Calculated properties

t-phase Hf0.5Zr0.5O2 (P42/nmc) with 6.25% Y (cation-site basis) and 1.56% compensating O vacancies (O-site basis), zero pressure, one Hf15Zr15Y2O63 SQS; r²SCAN+rVV10; mean qB(Y): 2.26 e; mean qB(Hf): 2.73 e; mean qB(Zr): 2.70 e; mean qB(O): -1.37 e
polar orthorhombic (Pca21) HfO2 with Y on 6.25% of the cation sites and Nb on 6.25% of the cation sites, (001) growth plane, +2% biaxial strain, disorder represented by a single quasi-random Hf28Y2Nb2O64 supercell; r²SCAN+rVV10; mean qB(Y): 2.26 e; mean qB(Hf): 2.73 e; mean qB(Nb): 2.87 e; mean qB(O): -1.36 e
monoclinic (P21/c) ZrO2 with Y on 6.25% of the cation sites and compensating vacancies on 1.56% of the O sites, clamped to the polar phase's (111) plane at +1% biaxial strain, in its own lowest orientation, one quasi-random Zr30Y2O63 cell; r²SCAN+rVV10; mean qB(Y): 2.24 e; mean qB(Zr): 2.67 e; mean qB(O): -1.34 e
antipolar orthorhombic (Pbca) ZrO2 with Y on 12.5% of the cation sites and compensating vacancies on 3.12% of the O sites, with the dopants filling adjacent cation planes in turn, normal to the polar phase's b axis, Zr28Y4O62 supercell, zero stress; r²SCAN+rVV10; mean qB(Y): 2.24 e; mean qB(Zr): 2.68 e; mean qB(O): -1.36 e
tetragonal (P42/nmc) Hf0.5Zr0.5O2 with Y on 12.5% of the cation sites and W on 6.25% of the cation sites, stress-free, one quasi-random Hf13Zr13Y4W2O64 cell; r²SCAN+rVV10 (remark: the tetragonal cell is distorted, and is tetragonal only on average); mean qB(Y): 2.26 e; mean qB(Hf): 2.73 e; mean qB(Zr): 2.70 e; mean qB(W): 3.15 e; mean qB(O): -1.34 e
monoclinic (P21/c) HfO2 with Y on 6.25% of the cation sites and compensating vacancies on 1.56% of the O sites, clamped to the polar phase's (001) plane at 0% biaxial strain, in its own lowest orientation, one quasi-random Hf30Y2O63 cell; r²SCAN+rVV10; mean qB(Y): 2.23 e; mean qB(Hf): 2.72 e; mean qB(O): -1.36 e
polar orthorhombic (Pca21) HfO2 with Y on 6.25% of the cation sites and Ta on 6.25% of the cation sites, zero pressure, one Hf28Y2Ta2O64 SQS; r²SCAN+rVV10; mean qB(Y): 2.25 e; mean qB(Hf): 2.73 e; mean qB(Ta): 3.04 e; mean qB(O): -1.36 e
Y-doped monoclinic Hf0.5Zr0.5O2 (P21/c) with Y on 6.25% of cation sites and charge-compensating vacancies on 1.56% of O sites, polar-phase (001) in-plane lattice, ε∥ = -3%, this phase in its lowest-energy epitaxial orientation, single quasirandom Hf15Zr15Y2O63 supercell; r²SCAN+rVV10; mean qB(Y): 2.23 e; mean qB(Hf): 2.70 e; mean qB(Zr): 2.67 e; mean qB(O): -1.35 e
monoclinic (P21/c) ZrO2 with Y on 6.25% of the cation sites, Ge on 3.12% of the cation sites and compensating vacancies on 1.56% of the O sites, stress-free, one quasi-random Zr29Y2GeO63 cell; r²SCAN+rVV10; mean qB(Y): 2.24 e; mean qB(Zr): 2.68 e; mean qB(Ge): 2.46 e; mean qB(O): -1.34 e
tetragonal (P42/nmc) ZrO2 with Y on 6.25% of the cation sites, Ti on 3.12% of the cation sites and compensating vacancies on 1.56% of the O sites, stress-free, one quasi-random Zr29Y2TiO63 cell; r²SCAN+rVV10; mean qB(Y): 2.27 e; mean qB(Zr): 2.69 e; mean qB(Ti): 2.32 e; mean qB(O): -1.35 e
monoclinic (P21/c) ZrO2 with Y on 6.25% of the cation sites, Sc on 6.25% of the cation sites and compensating vacancies on 3.12% of the O sites, stress-free, one quasi-random Zr28Y2Sc2O62 cell; r²SCAN+rVV10; mean qB(Y): 2.25 e; mean qB(Zr): 2.68 e; mean qB(Sc): 2.10 e; mean qB(O): -1.35 e
polar orthorhombic (Pca21) HfO2 with Y on 6.25% of the cation sites and compensating vacancies on 1.56% of the O sites, zero pressure, one Hf30Y2O63 SQS; r²SCAN+rVV10; mean qB(Y): 2.24 e; mean qB(Hf): 2.73 e; mean qB(O): -1.37 e
nonpolar orthorhombic Pbcn polymorph of HfO2 in which Y occupies 12.5% of the metal positions and F occupies 6.25% of the anion positions, zero pressure, one Hf28Y4O60F4 SQS; r²SCAN+rVV10; mean qB(Y): 2.29 e; mean qB(Hf): 2.73 e; mean qB(O): -1.37 e; mean qB(F): -0.82 e
antipolar orthorhombic (Pbca) Hf0.5Zr0.5O2 with Y on 9.38% of the cation sites and P on 9.38% of the cation sites, stress-free, one quasi-random Hf13Zr13Y3P3O64 cell; r²SCAN+rVV10; mean qB(Y): 2.26 e; mean qB(Hf): 2.71 e; mean qB(Zr): 2.68 e; mean qB(P): 3.85 e; mean qB(O): -1.38 e
Y-doped monoclinic Hf0.25Zr0.75O2 (P21/c) with Y on 12.5% of cation sites and charge-compensating vacancies on 3.12% of O sites, zero pressure, one Zr21Hf7Y4O62 SQS; r²SCAN+rVV10; mean qB(Y): 2.24 e; mean qB(Zr): 2.67 e; mean qB(Hf): 2.72 e; mean qB(O): -1.36 e
Y,Gd-codoped t-HfO2 (P42/nmc) with 3.12% Y and 3.12% Gd on the cation sublattice and 1.56% of O sites vacant for charge compensation, zero pressure, one Hf30YGdO63 SQS; r²SCAN+rVV10; mean qB(Y): 2.26 e; mean qB(Hf): 2.74 e; mean qB(Gd): 2.22 e; mean qB(O): -1.37 e